Computed values

## gamma-MoC in P-6m2, +2% biaxial strain in the (0001) plane, other dimensions held
hybrid DFT (HSE06) results
remark: without LO-TO splitting
highest optical phonon frequency at Γ: 590 cm^-1